Calculated properties

1. two-layer pseudowollastonite (calcium metasilicate), ε_biax = +2% in the (001) plane: G0W0+BSE n at 589 nm including e–h interaction 1.682 [measured: unstrained CaSiO3 (pseudowollastonite, C2/c): refractive index 1.611 (at 589 nm)]
2. Ca6 O8 Sn1 [Fm-3m], constrained to the Cd6SnO8 lattice: HSE06+BSE n at 589 nm including e–h interaction 1.871
3. c-boron nitride, -1% [001] uniaxial strain: HSE06+BSE n at 589 nm including e–h interaction 2.239 [measured: unstrained BN (zinc blende, F-43m): refractive index 2.1 (300 K, infrared)]
4. c-boron phosphide, shear strain of +4.5% between the [001] and [110] directions: HSE06+BSE n at 589 nm including e–h interaction 3.227 [measured: unstrained BP (F-43m): refractive index 3.3 (at 496 nm, 298 K, Brewster angle)]
5. Mg3 O5 Zn2 [I4/mmm], shear strain of +3.6% between the [001] and [100] directions: HSE06+BSE n at 589 nm including e–h interaction 1.926
6. PbFCl-type barium hydride chloride: HSE06+BSE n at 589 nm including e–h interaction 1.993
7. Ca1 O2 Sr1 [R-3m], -4.5% biaxial strain in (11-20), no Poisson relaxation: HSE06+BSE n at 589 nm including e–h interaction 2.038
8. potassium metaborate [I-42d]: HSE06+BSE n at 589 nm including e–h interaction 1.758 [measured: KBO2 (R-3c): refractive index 1.526 (at 589 nm, middle principal value)]
9. Ge2 Hf1 O8 Zr1 [I-4m2], ε_biax = +1.6% in the (100) plane: HSE06+BSE n at 589 nm including e–h interaction 2.090
10. Mg3 O4 Zn1 [Pm-3m], -3% [111] uniaxial strain: G0W0+BSE n at 589 nm including e–h interaction 1.808
11. Al1 Lu2 O6 Y1 [R-3], constrained to the La2YAlO6 lattice: HSE06+BSE n at 589 nm including e–h interaction 2.067
12. Ag1 B2 Cu1 S4 [I-4], +2.4% biaxial strain in (100), no Poisson relaxation: HSE06+BSE n at 589 nm including e–h interaction 2.861
13. Y2O2Se [P-3m1], -2% uniaxial strain along [11-20]: HSE06+BSE n at 589 nm including e–h interaction 2.407
14. Be1 S4 Zn3 [P-43m]: HSE06+BSE n at 589 nm including e–h interaction 2.588
15. In1 O8 P2 Y1 [I-4m2]: HSE06+BSE n at 589 nm including e–h interaction 1.865
16. Na1 Rb1 S2 Zn1 [C2/c]: HSE06+BSE n at 589 nm including e–h interaction 2.263